Computed values

1. amorphous Ta76Ti14Si10 oxide: r²SCAN+rVV10 (remark: a learned potential made the glass; this method failed its lab check; its conductivities tend to be low) κ_AF(300 K) 0.690 W m⁻¹ K⁻¹, thermal diffusivity α at 300 K 0.313 mm²/s
2. amorphous Si0.51Al0.49O1.457N0.199: r²SCAN+rVV10 (remark: a learned potential made the glass; this method failed its lab check; its conductivities tend to be low) κ_AF(300 K) 1.10 W m⁻¹ K⁻¹, thermal diffusivity α at 300 K 0.533 mm²/s
3. amorphous Si36C64 (at.%, mass density 2.861 g cm⁻³): r²SCAN+rVV10 (remark: a learned potential made the glass; this method failed its lab check; its conductivities tend to be low) κ_AF(300 K) 1.30 W m⁻¹ K⁻¹, thermal diffusivity α at 300 K 0.618 mm²/s
4. amorphous (La2O3)0.299(HfO2)0.468(SiO2)0.234: r²SCAN+rVV10 (remark: a learned potential made the glass; this method failed its lab check; its conductivities tend to be low) κ_AF(300 K) 0.692 W m⁻¹ K⁻¹, thermal diffusivity α at 300 K 0.314 mm²/s
5. amorphous (SiO2)0.83(P2O5)0.105(Li2O)0.064: r²SCAN+rVV10 (remark: a learned potential made the glass; this method failed its lab check; its conductivities tend to be low) κ_AF(300 K) 0.822 W m⁻¹ K⁻¹, thermal diffusivity α at 300 K 0.479 mm²/s
6. amorphous (In2O3)0.438(ZnO)0.438(Al2O3)0.125: r²SCAN+rVV10 (remark: a learned potential made the glass; this method failed its lab check; its conductivities tend to be low) κ_AF(300 K) 0.767 W m⁻¹ K⁻¹, thermal diffusivity α at 300 K 0.301 mm²/s
7. amorphous Ga23Sb7Te70: r²SCAN+rVV10 (remark: a learned potential made the glass; this method failed its lab check; its conductivities tend to be low) κ_AF(300 K) 0.134 W m⁻¹ K⁻¹, thermal diffusivity α at 300 K 0.114 mm²/s
8. amorphous Si23B58N19 (at.%, mass density 2.611 g cm⁻³): r²SCAN+rVV10 (remark: a learned potential made the glass; this method failed its lab check; its conductivities tend to be low) κ_AF(300 K) 1.14 W m⁻¹ K⁻¹, thermal diffusivity α at 300 K 0.486 mm²/s
9. amorphous Zn38Ge30W20Ga12 oxide: r²SCAN+rVV10 (remark: a learned potential made the glass; this method failed its lab check; its conductivities tend to be low) κ_AF(300 K) 0.605 W m⁻¹ K⁻¹, thermal diffusivity α at 300 K 0.266 mm²/s
10. amorphous Ge24As15Te29S32: r²SCAN+rVV10 (remark: a learned potential made the glass; this method failed its lab check; its conductivities tend to be low) κ_AF(300 K) 0.143 W m⁻¹ K⁻¹, thermal diffusivity α at 300 K 0.111 mm²/s
11. amorphous (HfO2)0.79(TiO2)0.12(ZrO2)0.09: r²SCAN+rVV10 (remark: a learned potential made the glass; this method failed its lab check; its conductivities tend to be low) κ_AF(300 K) 0.911 W m⁻¹ K⁻¹, thermal diffusivity α at 300 K 0.349 mm²/s
12. amorphous Zn50Hf25Mg25 oxide: r²SCAN+rVV10 (remark: a learned potential made the glass; this method failed its lab check; its conductivities tend to be low) κ_AF(300 K) 0.795 W m⁻¹ K⁻¹, thermal diffusivity α at 300 K 0.300 mm²/s